When AlBe₄Cr (R3m) is calculated with DFT-PBEsol, the formation enthalpy is -0.11 eV per atom. When Mn₆SiBC₂ (Amm2) is calculated with DFT-r2SCAN, the ρ_calc is 6.37 g cm⁻³, the energy above the convex hull of competing phases is 36 meV atom⁻¹, the E_coh per atom is 4.74 eV per atom and the total DOS at the Fermi energy is 0.30 per eV per atom. We ran DFT-PBE on Re₂Y₅O₁₂ (C2/m) and found that its volume per atom is 13.3 A^3/atom. When MnSiB (Cmcm) is calculated with DFT-PBE, the highest magnetic moment on any atom is 1.40 μ_B, the net magnetization is 0.00 T, the abs((N_↑ − N_↓)/(N_↑ + N_↓)) at E_F is 0.0 % and the ferromagnetic stabilization energy relative to the lowest competing magnetic order is -16 meV per magnetic atom.